Calculated properties

monoclinic NaOH (P21/m), +1.5% biaxial strain in the (010) plane by PBEsol => largest H–ligand distance in the first coordination shell 0.978 Å, lattice strain perpendicular to the (010) planes -0.496 %